Simulation summary

- Ca3Mg2Al7, (100) film, about 14 Å thick (on the ordered crystal's own axes), with Ga for the outermost Al: r²SCAN calculated E_gap 0.00 eV